DFT (r2SCAN) gives an O atom (bonded to 2 Ga and 1 Zn; 2.65 Å from the defect) at an O vacancy with one H 3.7 Å away (charge -1; as H on metal; the missing O was bonded to 1 Ga and 3 Zn; the metals nearest to the vacant site are Ga at 1.3 Å, Ga at 1.7 Å, Zn at 2.3 Å, Zn at 3.3 Å and Zn at 3.4 Å) in amorphous In-Ga-Zn oxide (In:Ga:Zn = 1:3:6) (remark: such values missed their lab check; a learned potential made the glass; metals trap two of the electrons, and in HSE06 such forms are almost never as stable as charge +1) a ¹⁷O NMR quadrupolar coupling parameter C_Q of 4.13 MHz and an asymmetry ηQ of the quadrupole coupling tensor of 0.42.